Calculated properties

formula  system  method  remark  result
baddeleyite-type hafnium oxide  Nb dopant on a Hf site adjacent to a Ca dopant on a Hf site, charge -2, spin 1/2, about C1 symmetry, nucleus: Hf with 7 O at 2.05 to 2.24 Å, 3.41 Å from the atom with the most spin  HSE06  -  spin density integrated over the atom's Voronoi cell 0.005 electrons; d-projected spin magnetization within the atom's PAW sphere 0.005 electrons
4H-silicon carbide  H interstitial adjacent to a Ti dopant on a Si site, 4H polytype, charge 0, spin 1/2, on the quasi-cubic site of Si, about Cs symmetry, nucleus: C with 3 Si at 1.83 to 1.85 Å and 1 Ti at 1.98 Å, 1.98 Å from the atom with the most spin, mean of 2 alike  r2SCAN on HSE06 geometries  this charge is never the stable one  spin density integrated over the atom's Voronoi cell -0.002 electrons